Calculated properties

CdHgZn2Se4 (space group Pmm2, orthorhombic), neutral vacancy on the cadmium sublattice, 32-atom cell, from the pure elements by SevenNet-l3i5 (machine-learned potential) -> energy of formation 2.46 eV
Hf3B2Bi (space group P63/mmc, hexagonal), neutral hafnium interstitial, 36-atom cell, from the pure elements by r2SCAN meta-GGA -> energy of formation 5.34 eV
TlSnCl3 (space group P-1), neutral Kr interstitial, 30-atom cell, from the pure elements by HSE06 hybrid DFT (remark: doubtful: it includes the strain energy of another functional's geometry) -> energy of formation 1.36 eV
ScCrS3 (space group R-3, rhombohedral), neutral scandium on the chromium site, 30-atom cell, from the pure elements by HSE06 hybrid DFT -> energy of formation -2.68 eV
ScPdAuZn (space group F-43m, cubic), neutral scandium on the palladium site, 32-atom cell, from the pure elements by DFT (PBEsol) -> energy of formation 1.38 eV
V2WSi6 (space group C222, orthorhombic), neutral vacancy on the tungsten sublattice, 36-atom cell, from the pure elements by HSE06 hybrid DFT (remark: doubtful: it includes the strain energy of another functional's geometry) -> energy of formation 3.23 eV
sodium permanganate (space group P21/c, monoclinic), neutral vacancy on the sodium sublattice, 24-atom cell, from the pure elements by rSCAN (remark: doubtful: it includes the strain energy of another functional's geometry) -> energy of formation 5.86 eV
Ge7S3SeTe3 (space group P1, triclinic), neutral sulfur interstitial, 70-atom cell, from the pure elements by r2SCAN meta-GGA (remark: doubtful: it includes the strain energy of another functional's geometry) -> energy of formation 1.35 eV
Cs2SeF2Cl4 (space group I4/mmm, tetragonal), neutral vacancy on the cesium sublattice, 36-atom cell, from the pure elements by DFT-LDA (remark: doubtful: it includes the strain energy of another functional's geometry) -> energy of formation 6.14 eV
La4Ni3Pb4 (space group R3, rhombohedral), neutral nickel on the lead site (7-fold site), 33-atom cell, from the pure elements by DFT-LDA (remark: doubtful: it includes the strain energy of another functional's geometry) -> energy of formation 0.13 eV
Cr4SnSe8 (space group R-3m, rhombohedral), neutral vacancy on the chromium sublattice (site 1 of 2), 26-atom cell, from the pure elements by r2SCAN meta-GGA (remark: doubtful: it includes the strain energy of another functional's geometry) -> energy of formation 2.11 eV
Zr4Nb2C3N3 (space group C2/m, monoclinic), neutral vacancy on the carbon sublattice (site 2 of 2), 36-atom cell, from the pure elements by r2SCAN+rVV10 (remark: doubtful: it includes the strain energy of another functional's geometry) -> energy of formation 1.96 eV
CuIn5S4Se4 (space group P-42m, tetragonal), neutral selenium on the indium site (next to 4 Se), 28-atom cell, from the pure elements by MACE-MPA-0 (machine-learned potential) -> energy of formation 2.54 eV
Ba2AuIn3Al4 (space group P-4m2), neutral In-on-Al antisite (site 2 of 3), 30-atom cell, from the pure elements by r2SCAN meta-GGA -> energy of formation -0.29 eV
In4Ga3Sb7 (space group Imm2, orthorhombic), neutral vacancy on the gallium sublattice (site 3 of 3), 28-atom cell, from the pure elements by MACE-MPA-0 (machine-learned potential) -> energy of formation 1.61 eV
In3GaAl2N6 (space group R3, rhombohedral), neutral vacancy on the indium sublattice, 24-atom cell, from the pure elements by r2SCAN+D3(BJ) -> energy of formation 6.28 eV
MnAu7 (space group I4/mmm, tetragonal), neutral manganese on the gold site (site 2 of 3), 32-atom cell, Au-rich by HSE06 hybrid DFT (remark: doubtful: it includes the strain energy of another functional's geometry) -> energy of formation 0.07 eV
Mo2Ru4CuAl (space group R-3m), neutral Mo-on-Ru antisite (8-fold site), 32-atom cell, from the pure elements by r2SCAN+SOC (remark: doubtful: it includes the strain energy of another functional's geometry) -> energy of formation 0.79 eV
Ru2NiB2 (space group P4/mbm), neutral B vacancy, 40-atom cell, from the pure elements by r2SCAN meta-GGA -> energy of formation 0.64 eV
HfNbMnCo (space group F-43m), neutral Mn vacancy, 32-atom cell, from the pure elements by DFT (PBEsol) -> energy of formation 1.06 eV
KNaMg2P2 (space group P4mm, tetragonal), neutral magnesium interstitial, 24-atom cell, from the pure elements by r2SCAN meta-GGA -> energy of formation 2.96 eV
potassium dichloroiodate (space group R-3m, rhombohedral), neutral hydrogen interstitial, 28-atom cell, from the pure elements by DFT-LDA (remark: doubtful: it includes the strain energy of another functional's geometry) -> energy of formation -0.02 eV
ordered In0.375Ga0.625P (space group Amm2, orthorhombic), neutral vacancy on the phosphorus sublattice (site 2 of 5), 32-atom cell, from the pure elements by DFT (PBEsol) -> energy of formation 2.55 eV
Sc3Ni7P4 (space group C2/m, monoclinic), neutral vacancy on the nickel sublattice (site 4 of 4), 28-atom cell, from the pure elements by HSE06 hybrid DFT (remark: doubtful: it includes the strain energy of another functional's geometry) -> energy of formation 1.34 eV